Simulation summary

Formula	Space group	System	Functional	Remark	Lowest optical phonon at the zone centre (negative if imaginary) [cm⁻¹]
tetragonal perovskite barium metatitanate	-	+2% biaxial strain parallel to (001)	rigid-ion Morse (force field)	doubtful	185.5
Co3Ag3Sn2	Pmm2	-	PET-OMat-S (machine-learned potential)	-	34.50
ordered Mo0.5W0.5Co2	F-43m	-	PET-OMat-S (machine-learned potential)	-	-55.96
ordered Ga0.25Al0.75As	Amm2	[100] axis strained uniaxially by +3%	PBEsol	-	62.60
In6PAs3Sb2	Pmm2	-	PET-MAD-S 1.6+D3(BJ) (machine-learned potential)	-	33.65
InGa4AlAs6	P3m1	-	SevenNet-l3i5 (machine-learned potential)	-	33.36
BaAl2HfO6	R32	-	LDA	-	-246.2
ordered Hf0.5Zr0.5O2	P-4m2	-0.5% biaxial strain parallel to (001)	PBE	-	68.61